DFT results

- Q³ α-cristobalite SiO2(101) surface (4.9 SiOH nm⁻²), band of the umbrella of CH3 bonded to O (3 modes per cell) at the reacting site before the step O-Hf(OMe)3* → O-HfH(OMe)2* + H2C=O (earlier: Hf(OMe)4 monomer binds at O-H and loses OMe as MeOH), 1.6 nm² cell: rev-vdW-DF2 (remark: such values missed their lab check in r2SCAN+rVV10) intensity-weighted mean harmonic frequency 1427 1/cm